{"formula": "La2AsO2", "sg": "I4/mmm", "xc": "PBEsol", "mass per unit volume [g/cc]": 6.156, "mean NN distance [Å]": 2.564, "lattice parameter a [Å]": 3.941, "length of lattice vector c [Å]": 13.36, "average nearest-neighbor distance at the 4-coordinate La site [Å]": 2.335}
{"formula": "lead(II) selenide (PbSe)", "sg": "No. 129", "xc": "r2SCAN+rVV10", "mass per unit volume [g/cc]": 8.376, "mean NN distance [Å]": 2.968, "lattice parameter a [Å]": 5.274, "length of lattice vector c [Å]": 4.079, "average nearest-neighbor distance at the 4-coordinate Se site [Å]": 2.968, "experiment": "PbSe (clausthalite, Fm-3m): density = 8.28 g/cm³ (calculated from cell, X-ray)"}
{"formula": "In5Ga2Sb7 (indium gallium antimonide)", "sg": "No. 119", "xc": "r2SCAN", "mass per unit volume [g/cc]": 5.567, "mean NN distance [Å]": 2.771, "lattice parameter a [Å]": 4.551, "length of lattice vector c [Å]": 45.09, "average nearest-neighbor distance at the 4-coordinate Sb site [Å]": 2.789}
{"formula": "Sc3C2 (scandium carbide)", "sg": "No. 166", "xc": "r2SCAN", "mass per unit volume [g/cc]": 3.135, "mean NN distance [Å]": 2.241, "lattice parameter a [Å]": 3.362, "length of lattice vector c [Å]": 25.80, "average nearest-neighbor distance at the 6-coordinate C site [Å]": 2.310}
{"formula": "RuSi2 (ruthenium silicide)", "sg": "No. 123", "xc": "r2SCAN", "mass per unit volume [g/cc]": 6.104, "mean NN distance [Å]": 2.375, "lattice parameter a [Å]": 2.860, "length of lattice vector c [Å]": 5.229, "average nearest-neighbor distance at the 8-coordinate Ru site [Å]": 2.492}
{"formula": "ZnScTlSSe3", "sg": "No. 1", "xc": "r2SCAN", "mass per unit volume [g/cc]": 5.060, "mean NN distance [Å]": 2.447, "lattice parameter a [Å]": 5.703, "unit-cell parameter b [Å]": 5.789, "length of lattice vector c [Å]": 7.062, "average nearest-neighbor distance at the 4-coordinate Tl site [Å]": 2.647}
{"formula": "gallium(II) selenide (GaSe)", "sg": "No. 225", "xc": "r2SCAN+D3(BJ)", "mass per unit volume [g/cc]": 6.148, "mean NN distance [Å]": 2.718, "lattice parameter a [Å]": 5.436, "shortest Ga–X distance (X any atom) [Å]": 2.718, "experiment": "GaSe (hexagonal): density = 5.03 g/cm³ (300 K)"}
{"formula": "Ti3Au2Ga intermetallic", "sg": "No. 123", "xc": "r2SCAN", "mass per unit volume [g/cc]": 10.34, "mean NN distance [Å]": 2.809, "lattice parameter a [Å]": 2.870, "length of lattice vector c [Å]": 11.84, "average nearest-neighbor distance at the 12-coordinate Au site [Å]": 2.865}